Compound & Functional & Remark & Result \\
\hline
a vacancy of W in free-standing monolayer 2H-WSe2 & r2SCAN+rVV10 & not checked against measurements & formation enthalpy of the neutral defect with respect to bcc W 5.49 eV; E_f (q = 0, W-rich) 5.49 eV; E_f (q = 0, Se-rich) 3.87 eV \\
interstitial Mo inside the layer in free-standing monolayer 2H-MoS2 & HSE06 hybrid DFT & the same atoms are lower as another defect; not checked against measurements & formation enthalpy of the neutral defect with respect to bcc Mo 4.43 eV; E_f (q = 0, Mo-rich) 4.43 eV; E_f (q = 0, S-rich) 7.35 eV \\